{"compound": "L12 Cu3Au", "method": "LDA", "remark": "doubtful", "average band velocity magnitude at EF [10⁵ m/s]": 8.653}
{"compound": "MnZnTe2", "space_group": "P-4m2", "method": "LDA", "remark": "not the ground state", "average band velocity magnitude at EF [10⁵ m/s]": 2.364, "maximum local spin moment [Bohr magnetons]": 4.052}
{"compound": "CuAu I", "system": "+1% biaxial strain in the (001) plane", "method": "rev-vdW-DF2", "remark": "doubtful", "average band velocity magnitude at EF [10⁵ m/s]": 9.249, "strain-induced change in total energy [meV/atom]": 1.575}
{"compound": "L11 CuNi", "method": "PBE", "average band velocity magnitude at EF [10⁵ m/s]": 3.537}
{"compound": "CoNiO2", "space_group": "R-3m", "method": "LDA", "average band velocity magnitude at EF [10⁵ m/s]": 2.250}
{"compound": "B2 FeCo", "method": "PBE", "remark": "doubtful", "average band velocity magnitude at EF [10⁵ m/s]": 3.893}
{"compound": "AlAg", "space_group": "P6_3/mmc", "system": "on the lattice of CoAl", "method": "WC", "remark": "doubtful", "average band velocity magnitude at EF [10⁵ m/s]": 7.974}
{"compound": "InBi", "space_group": "P4/nmm", "system": "+1.5% biaxial strain in the (001) plane", "method": "PBE", "remark": "doubtful: the k-mesh, or the interpolation on it, may be too coarse", "average band velocity magnitude at EF [10⁵ m/s]": 6.185}